DFT results

crystal	symmetry	method	result
Li2MgPb	Fm-3m	r2SCAN	logarithmic average phonon frequency ω_log in r2SCAN 9.6 meV; intrinsic London penetration depth calculated with r²SCAN 48 nm; r2SCAN superconducting coherence length in the clean limit 2828 nm; λ⟨ω²⟩ (r2SCAN) 160 meV²
BaPdSn3	I4mm	r2SCAN	logarithmic average phonon frequency ω_log in r2SCAN 10.3 meV; λ⟨ω²⟩ (r2SCAN) 53 meV²
1T-RhTe2	P-3m1	r2SCAN	logarithmic average phonon frequency ω_log in r2SCAN 8.6 meV; intrinsic London penetration depth calculated with r²SCAN 54 nm; r2SCAN superconducting coherence length in the clean limit 112 nm; superconducting gap variation over the Fermi surface (r2SCAN) 39 %; λ⟨ω²⟩ (r2SCAN) 133 meV²
Ac3Rh2Au2	Cmmm	r2SCAN	logarithmic average phonon frequency ω_log in r2SCAN 6.7 meV; intrinsic London penetration depth calculated with r²SCAN 66 nm; r2SCAN superconducting coherence length in the clean limit 300 nm; superconducting gap variation over the Fermi surface (r2SCAN) 85 %; λ × mean-squared phonon energy 42 meV²
ScMoC₂	P6₃/mmc	r2SCAN	logarithmic average phonon frequency ω_log in r2SCAN 21.9 meV; intrinsic London penetration depth calculated with r²SCAN 86 nm; r2SCAN superconducting coherence length in the clean limit 2 nm; superconducting gap variation over the Fermi surface (r2SCAN) 24 %; λ⟨ω²⟩ (r2SCAN) 3080 meV²
YRh3B2	P6/mmm	r2SCAN	logarithmic average phonon frequency ω_log in r2SCAN 13.5 meV; intrinsic London penetration depth calculated with r²SCAN 53 nm; r2SCAN superconducting coherence length in the clean limit 100 nm; superconducting gap variation over the Fermi surface (r2SCAN) 96 %; λ⟨ω²⟩ (r2SCAN) 429 meV²
Ag₅Ge	R32	r2SCAN	logarithmic average phonon frequency ω_log in r2SCAN 9.0 meV; intrinsic London penetration depth calculated with r²SCAN 41 nm; r2SCAN superconducting coherence length in the clean limit 678 nm; superconducting gap variation over the Fermi surface (r2SCAN) 44 %; λ⟨ω²⟩ (r2SCAN) 65 meV²
Na₂PdH₃	Immm	r2SCAN	logarithmic average phonon frequency ω_log in r2SCAN 53.3 meV; intrinsic London penetration depth calculated with r²SCAN 55 nm; r2SCAN superconducting coherence length in the clean limit 321 nm; superconducting gap variation over the Fermi surface (r2SCAN) 57 %; λ⟨ω²⟩ (r2SCAN) 3187 meV²
LaPtIn	P-62m	r2SCAN	logarithmic average phonon frequency ω_log in r2SCAN 9.8 meV; intrinsic London penetration depth calculated with r²SCAN 77 nm; ξ_clean 196 nm; superconducting gap variation over the Fermi surface (r2SCAN) 21 %; λ⟨ω²⟩ (r2SCAN) 75 meV²
LiRh₃H₈	Pm-3m	r2SCAN	logarithmic average phonon frequency ω_log in r2SCAN 27.1 meV; intrinsic London penetration depth calculated with r²SCAN 76 nm; r2SCAN superconducting coherence length in the clean limit 7 nm; superconducting gap variation over the Fermi surface (r2SCAN) 61 %; λ⟨ω²⟩ (r2SCAN) 5584 meV²
Y₂Zr₂TcH₆	I4/mmm	r2SCAN	logarithmic average phonon frequency ω_log in r2SCAN 28.3 meV; λ⟨ω²⟩ (r2SCAN) 911 meV²
HfAs	P63/mmc	r2SCAN	logarithmic average phonon frequency ω_log in r2SCAN 12.6 meV; intrinsic London penetration depth calculated with r²SCAN 58 nm; r2SCAN superconducting coherence length in the clean limit 2183 nm; λ⟨ω²⟩ (r2SCAN) 93 meV²
thiospinel CuZr₂S₄	-	r2SCAN	logarithmic average phonon frequency ω_log in r2SCAN 17.7 meV; London magnetic penetration depth of the defect-free crystal 75 nm; r2SCAN superconducting coherence length in the clean limit 334 nm; superconducting gap variation over the Fermi surface (r2SCAN) 49 %; λ⟨ω²⟩ (r2SCAN) 259 meV²
ScBeSi₂	I4/mmm	r2SCAN	logarithmic average phonon frequency ω_log in r2SCAN 21.1 meV; intrinsic London penetration depth calculated with r²SCAN 50 nm; r2SCAN superconducting coherence length in the clean limit 489 nm; superconducting gap variation over the Fermi surface (r2SCAN) 53 %; λ⟨ω²⟩ (r2SCAN) 391 meV²
LaRhIn	P-62m	r2SCAN	logarithmic average phonon frequency ω_log in r2SCAN 8.5 meV; intrinsic London penetration depth calculated with r²SCAN 81 nm; r2SCAN superconducting coherence length in the clean limit 76 nm; superconducting gap variation over the Fermi surface (r2SCAN) 25 %; λ⟨ω²⟩ (r2SCAN) 80 meV²
ScMo₃B₄	Pmm2	r2SCAN	logarithmic average phonon frequency ω_log in r2SCAN 29.9 meV; λ⟨ω²⟩ (r2SCAN) 605 meV²
DyPt₂Be₃	P6/mmm	r2SCAN	logarithmic average phonon frequency ω_log in r2SCAN 16.6 meV; intrinsic London penetration depth calculated with r²SCAN 42 nm; r2SCAN superconducting coherence length in the clean limit 273 nm; superconducting gap variation over the Fermi surface (r2SCAN) 92 %; λ⟨ω²⟩ (r2SCAN) 413 meV²
Sr₂NiCu	P6₃/mmc	r2SCAN	logarithmic average phonon frequency ω_log in r2SCAN 11.5 meV; λ × mean-squared phonon energy 35 meV²
RaNbO₃	Pm-3m	r2SCAN	logarithmic average phonon frequency ω_log in r2SCAN 37.5 meV; λ⟨ω²⟩ (r2SCAN) 449 meV²
Th₂PdC₂	I4/mmm	r2SCAN	logarithmic average phonon frequency ω_log in r2SCAN 30.9 meV; λ⟨ω²⟩ (r2SCAN) 415 meV²
CaRh₃B₂	P6/mmm	r2SCAN	logarithmic average phonon frequency ω_log in r2SCAN 26.0 meV; λ⟨ω²⟩ (r2SCAN) 208 meV²; superconducting thermodynamic critical field Bc at T = 0 K 0 mT
ErNb₄C₅	I4/m	r2SCAN	logarithmic average phonon frequency ω_log in r2SCAN 26.1 meV; intrinsic London penetration depth calculated with r²SCAN 53 nm; r2SCAN superconducting coherence length in the clean limit 35 nm; superconducting gap variation over the Fermi surface (r2SCAN) 19 %; λ⟨ω²⟩ (r2SCAN) 1274 meV²; depairing current density Jd of the defect-free crystal 101 MA/cm²
B2 CuBe	-	r2SCAN	logarithmic average phonon frequency ω_log in r2SCAN 29.3 meV; λ⟨ω²⟩ (r2SCAN) 496 meV²
Nb₇Se₂	I4/mmm	r2SCAN	logarithmic average phonon frequency ω_log in r2SCAN 13.0 meV; intrinsic London penetration depth calculated with r²SCAN 62 nm; r2SCAN superconducting coherence length in the clean limit 72 nm; superconducting gap variation over the Fermi surface (r2SCAN) 87 %; λ⟨ω²⟩ (r2SCAN) 223 meV²
LiSn2As2	R-3m	r2SCAN	logarithmic average phonon frequency ω_log in r2SCAN 6.8 meV; intrinsic London penetration depth calculated with r²SCAN 79 nm; r2SCAN superconducting coherence length in the clean limit 158 nm; superconducting gap variation over the Fermi surface (r2SCAN) 30 %; λ⟨ω²⟩ (r2SCAN) 96 meV²
TiAl2Si	I4/mmm	r2SCAN	logarithmic average phonon frequency ω_log in r2SCAN 25.7 meV; intrinsic London penetration depth calculated with r²SCAN 52 nm; r2SCAN superconducting coherence length in the clean limit 231 nm; superconducting gap variation over the Fermi surface (r2SCAN) 93 %; λ⟨ω²⟩ (r2SCAN) 416 meV²
LiSnSe₂	I4₁/amd	r2SCAN	logarithmic average phonon frequency ω_log in r2SCAN 11.2 meV; intrinsic London penetration depth calculated with r²SCAN 59 nm; r2SCAN superconducting coherence length in the clean limit 197 nm; superconducting gap variation over the Fermi surface (r2SCAN) 52 %; λ⟨ω²⟩ (r2SCAN) 116 meV²
ZrTaTc₂	Fm-3m	r2SCAN	logarithmic average phonon frequency ω_log in r2SCAN 20.9 meV; intrinsic London penetration depth calculated with r²SCAN 37 nm; r2SCAN superconducting coherence length in the clean limit 730 nm; superconducting gap variation over the Fermi surface (r2SCAN) 90 %; λ × mean-squared phonon energy 219 meV²
Ni2In3	P-3m1	r2SCAN	logarithmic average phonon frequency ω_log in r2SCAN 14.5 meV; λ⟨ω²⟩ (r2SCAN) 44 meV²
Nb₄CoGe	P4/mcc	r2SCAN	logarithmic average phonon frequency ω_log in r2SCAN 17.9 meV; intrinsic London penetration depth calculated with r²SCAN 111 nm; ξ_clean 42 nm; superconducting gap variation over the Fermi surface (r2SCAN) 37 %; λ⟨ω²⟩ (r2SCAN) 250 meV²
padmaite (BiPdSe)	-	r2SCAN	logarithmic average phonon frequency ω_log in r2SCAN 12.3 meV; intrinsic London penetration depth calculated with r²SCAN 82 nm; r2SCAN superconducting coherence length in the clean limit 1801 nm; λ⟨ω²⟩ (r2SCAN) 86 meV²
Tl5Se4	P-3m1	r2SCAN	logarithmic average phonon frequency ω_log in r2SCAN 6.3 meV; intrinsic London penetration depth calculated with r²SCAN 99 nm; r2SCAN superconducting coherence length in the clean limit 649 nm; λ⟨ω²⟩ (r2SCAN) 44 meV²